NaBiNb₂S₄ (R3̄m) | r²SCAN+rVV10, for the best-conducting or the mean polarisation | photon energy at which transitions between bands give an ε2 of 1 for the best-conducting or the mean polarisation: 0.45 eV | energy of the lowest plasmon for the best-conducting or the mean polarisation: 3.84 eV